Simulation summary

ωB97M-V/SMD//B3LYP-D4 with 12 explicit outer waters run on [CoCl3(OH)]2− in water, tetrahedral, quartet finished: Σq_IAO(outer H2O) = -0.52 e